DFT results

formula & symmetry & case & functional & remark & result \\
\hline
rhombohedral Lu$_{4}$SrBa$_{2}$O$_{9}$ & R3 & - & HSE06 & - & ΔE$_{mix}$ vs. R3 Ba$_{3}$Lu$_{4}$O$_{9}$ and R3 Sr$_{3}$Lu$_{4}$O$_{9}$ -10.30 meV/atom \\
BeCdSn2P4 & I-4 & - & MS2 & - & reciprocal of the direction-averaged inverse hole effective mass 0.227 m_0 \\
rhombohedral Sc$_{8}$As$_{3}$PSe$_{4}$ & R$\bar{3}$m & - & SevenNet-0 (machine-learned potential) & - & cell volume per atom 20.6 A^3/atom \\
rhombohedral Zn$_{5}$CdS$_{5}$Se & R3 & point defect S$_{Se}^{0}$, calculated in a cell of 48 atoms & DD-r2SCANH & - & calculated widest band gap in the vicinity of the Fermi level 3.508 eV; calculated energy gap between occupied and unoccupied states 3.508 eV \\
tetragonal CoRh$_{4}$V$_{4}$ & I4/mmm & point defect Au$_{Rh}$, sublattice concentration 1/12 & PBEsol & - & ΔE$_{sub}$ 1.04 eV \\
orthorhombic Si$_{2}$CGe & Fmm2 & (1 0 0) facet, 7.0 Å thin film & HSE06 & - & calculated bandgap energy 1.32 eV \\
SrMg2Ag9 & C2/m & Zn substituting for Ag (site 1 of 3), 1 in 27 & r2SCAN & - & unit-cell edge length a 9.691 angstrom; unit cell dimension b 5.593 angstrom; length of lattice vector c 9.494 angstrom; mean dopant–neighbour distance over the 6 closest atoms 2.619 angstrom; relative change in volume per atom -0.887 % \\
monoclinic Cu$_{7}$Pt$_{5}$ & C2/m & point defect O$_{i}^{0}$, calculated in a cell of 36 atoms & r2SCAN & - & maximum host-atom displacement 0.332 angstrom \\
C14 Cr$_{2}$Ti & - & (10$\bar{1}$0) facet, 4.2 Å thin film & PBEsol & - & work function φ 4.04 eV \\
tetragonal nickel aluminate (NiAl$_{2}$O$_{4}$) & I4$_{1}$/amd & point defect Ag$_{Al}$, sublattice concentration 1/8 & HSE06 & - & cell spin magnetic moment 10 μ_B; largest single-site spin moment (m$_{max}$) 1.743 μ_B \\
triclinic VZnO$_{3}$ & P$\bar{1}$ & - & PBEsol & - & bulk modulus K 58 GPa \\
Ag & Fm-3m & - & r2SCAN+D3(BJ) & doubtful & DOS near E$_{F}$ (about ±0.4 eV) 0.279 states/eV per atom \\